First-principles data

Calculations on NiAgCu2 (I4/mmm, No. 139) with PET-OMat-S (machine-learned potential) (remark: without LO-TO splitting) yield an ω_max(Γ) of 234 1/cm.

With PET-OMAD-S (machine-learned potential), we obtain for scheelite-type NaO4I (I41/a, No. 88) a lowest zone-center optical phonon frequency (negative if imaginary) of 78.24 1/cm.